Computed values

With r²SCAN+rVV10, we obtain for C6H15Cu6NS5 (P-1) a closest H–C contact distance of 1.09 Å, a closest N–C contact distance of 1.17 Å, a closest C–S contact distance of 1.82 Å, a closest Cu–C contact distance of 1.88 Å, a closest N–Cu contact distance of 1.92 Å and a closest Cu–S contact distance of 2.20 Å.